DFT results

PBE run on (100)-oriented K2PbPCl surface in #65, film thickness 6.5 Å finished: work function Φ = 2.69 eV
HSE06@PBE run on (010)-oriented InGa3AlAs5 surface in #8, film thickness 8.3 Å finished: conduction band minimum below the vacuum level = 3.71 eV
PET-MAD-S 1.6 (machine-learned potential) run on Pt2Si in #157, neutral Pt vacancy (11-fold site), Pt-rich limit, 27-atom supercell finished: formation enthalpy = 0.31 eV
PBE run on (100)-oriented CoCuGe2 surface in #31, film thickness 5.3 Å finished: DOS within ~0.4 eV of EF = 0.633 states/eV per atom
optB88-vdW run on sinoite (Si2N2O), substitutional S on the N site, on 1 of 12 sublattice sites (remark: doubtful: it includes the strain energy of another functional's geometry) finished: ΔE_sub = 4.82 eV
PBEsol run on TiGeSb in P4/nmm, (100) surface, 9.2 Å film finished: work function Φ = 4.30 eV
HSEsol run on (010)-oriented TaVO5 surface in #11, film thickness 3.7 Å finished: calculated lowest direct bandgap = 3.445 eV
LDA run on (10-10)-oriented Al2InGaO6 surface in #164, film thickness 10.9 Å finished: conduction band minimum below the vacuum level = 4.47 eV
PBE run on rutile MgF2 in P42/mnm finished: orientationally averaged electronic relative permittivity εr,∞ = 2.003, long-wavelength index of refraction (isotropic average) = 1.415, extraordinary minus ordinary refractive index = 0.014; vs experimental value: electronic permittivity 1.9 (rutile), refractive index 1.38 (tetragonal, anisotropic), size of the birefringence 0.012 (single crystal, at 589.3 nm)
revTPSS run on Bi4Se3S2Te in Cm (remark: doubtful: the gap is so narrow that the bands may be inverted) finished: reciprocal of the direction-averaged inverse hole effective mass = 0.175 mₑ
LDA run on TiSSe in #156 finished: DOS within ~0.4 eV of EF = 0.290 states/eV per atom
MACE-MPA-0 (machine-learned potential) run on CrTiHfN3 in #107 finished: lowest Γ-point phonon frequency excluding acoustic modes (imaginary reported as negative) = 110.9 1/cm